Simulation summary

Formula	Space group	Case	Functional	Remark	Substitution energy [eV]
MgSc2S4	I41/amd	Ti substituting for Sc, 1 in 8	MACE-MPA-0 (machine-learned potential)	-	1.6
ordered Mg0.5Zn0.5O	Pmc21	Y dopant on a Mg site (Y_Mg), on 1 of 8 sublattice sites	AM05	doubtful: it includes the strain energy of another functional's geometry	-0.6
ordered W0.5Mo0.5O3	P4/n	H dopant on an O site (H_O) (next to 1 Mo), on 1 of 24 sublattice sites	PBE	doubtful: the cells may differ in a second way, such as a distortion that only some of them made, so their differences needn't come from the stated change	2.9
CsO	Immm	Cl dopant on an O site (Cl_O), on 1 of 16 sublattice sites	RPBE+D3	doubtful: it includes the strain energy of another functional's geometry	-1.0
W2Mo2S5Se3	Cm	In substituting for Mo (next to 5 S and 1 Se), 1 in 4	revTPSS	doubtful: it includes the strain energy of another functional's geometry	5.1
NaNO2	Imm2	S substituting for N, 1 in 8	MACE-MPA-0 (machine-learned potential)	-	-1.6
SnGeSi2O8	P1	Al substituting for Si (site 2 of 2), 1 in 4	PBEsol	-	2.7
Ba2SrHf3O9	Cmmm	Cl dopant on an O site (Cl_O) (site 4 of 4), on 1 of 18 sublattice sites	optB88-vdW	doubtful: it includes the strain energy of another functional's geometry	5.0